MnSn4Te2Se3 (Cm) / GGA-PBEsol / largest single-site spin moment (m_max) 4.187 Bohr magnetons / enthalpy of mixing ΔH_mix from the I4 end members MnSn4Te5 and MnSn4Se5 19.15 meV per atom
NaMn3O6 (C2/m), (010)-oriented surface, 4.2 Å thin film / r2SCAN meta-GGA / largest single-site spin moment (m_max) 2.923 Bohr magnetons
neptunyl fluoride (NpO2F2) (R-3m), atomically thin sheet, 1 ML / HSE06 hybrid DFT / largest single-site spin moment (m_max) 1.121 Bohr magnetons
InMnF3 (Ama2), (010)-oriented surface, 13.5 Å thin film / HISS (remark: not the ground state) / largest single-site spin moment (m_max) 4.328 Bohr magnetons
Ag2NiCr2Se6 (C2/m) / HSE06 hybrid DFT / largest single-site spin moment (m_max) 3.111 Bohr magnetons
Mg2V3O8 (C2/m) / r2SCAN meta-GGA / largest single-site spin moment (m_max) 0.830 Bohr magnetons
Cr2InCl6 (P-31m), (10-11)-oriented surface, 12.7 Å thin film / HISS / largest single-site spin moment (m_max) 3.583 Bohr magnetons
elpasolite Rb2NaCrF6 / GGA-PBEsol / largest single-site spin moment (m_max) 2.496 Bohr magnetons
CsCrTe2 (R-3m), (11-20)-oriented surface, 8.3 Å thin film / MS0 / largest single-site spin moment (m_max) 3.266 Bohr magnetons
CoCu5 (Pm) / HSE12 / largest single-site spin moment (m_max) 2.041 Bohr magnetons
hexagonal delafossite YCuO2, vanadium on the copper site, 1 in every 8 substituted / r2SCAN meta-GGA (remark: doubtful) / largest single-site spin moment (m_max) 1.507 Bohr magnetons
Ti3Fe4P4 (Immm), Mn(Ti) center (6-fold site), 1 in every 9 substituted / GAM (remark: doubtful) / largest single-site spin moment (m_max) 3.826 Bohr magnetons